{"compound": "MoOF2* on Mo(111)", "method": "detailed balance with unit sticking on RPBE//rev-vdW-DF2", "remark": "the same calculation in rev-vdW-DF2 missed its lab check on binding energies", "log10(k_des/s⁻¹) at 200 °C": -29.6, "log10(k_des/s⁻¹) at 300 °C": -21.2, "log10(k_des/s⁻¹) at 400 °C": -15.3}